First-principles data

1. CrBr3 (chromium tribromide), 2D slab: PBEsol CBM depth below vacuum 4.6 eV
2. NaZnSb [P4/nmm], (100) surface, 8.8 Å film: RPBE CBM depth below vacuum 2.7 eV
3. hexagonal ordered Sn0.5Ge0.5(10-10) slab [P63mc], slab thickness 7.5 Å, H-passivated: r2SCAN CBM depth below vacuum 3.6 eV
4. antifluorite sodium selenide(110) slab [Fm-3m], 9.7 Å thin film: PBEsol CBM depth below vacuum 2.6 eV